Computed values

Crystal; Space group; Case; Functional; Remark; Magnetic moment [μB per atom]
NdMgPO; R-3m; -; r2SCAN; -; 0.75
Rb₂CrCl₂Br₂; #139; spins antiparallel between neighbouring (101) planes; MVS; -; 0.00
Hf₂VS₂Se₄; #8; -; r2SCAN+SOC; -; 0.13
IrNi₃Ag₄; #160; -; r2SCAN; -; 0.33
Mg₂NiO₃; #71; -; HSE06; -; 0.00
Co₂PtSiGe; #38; -; AM05; -; 0.00
TaNbV₂O₆; #146; -; v2-sregTM; -; 0.40
Y4Rh2Co2BC; I4/mmm; -0.5% uniaxial strain along [001]; PBEsol; -; 0.07
IrCo6Pt; P-6m2; -; HISS; -; 1.66
InMnGaBr₆; #149; -; HSE06; -; 0.56
YCo₃Si₂; #74; -; PBE; -; 0.00
TaMnIr₂; #47; -; PBEsol; not the ground state; 0.00